## SnPt2S2Te4 [C2/m]
r²SCAN+rVV10 results
electronic density of states near the Fermi level (within about 0.4 eV): 0.239 states/eV per atom

## GaAl3N4 [P-43m], external pressure of 20 GPa
DFT-PBEsol results
remark: without LO-TO splitting
ω_max(Γ): 776 cm^-1

## TeSbI [P3m1]
DD-RSH-CAM results
calculated smallest direct gap: 1.245 eV

## YAgSn2S4 [P2/m], +2% uniaxial strain along [001]
PET-OMat-S (machine-learned potential) results
ΔE vs. the undeformed cell: 2.225 meV per atom
applied uniaxial stress (σ > 0 for tension): 1.522 GPa

## Rb2ZrCl4Br2 [I4/mmm], with the lattice vectors of Rb2TiCl4Br2
DFT-PBEsol results
mean clamped-ion dielectric constant: 3.457
orientationally averaged refractive index in the long-wavelength limit: 1.859
birefringence Δn (n_e − n_o): 0.063

## Sr2La2NaLiS2Se4 [Amm2]
DFT-PBEsol results
mean clamped-ion dielectric constant: 6.279
orientationally averaged refractive index in the long-wavelength limit: 2.506

## CaAg2Se2 [I4/mmm]
MS2 results
E_form: -0.74 eV atom⁻¹

## Ca2SeTe [P4/mmm]
DFT-PBEsol results
E_form: -1.81 eV atom⁻¹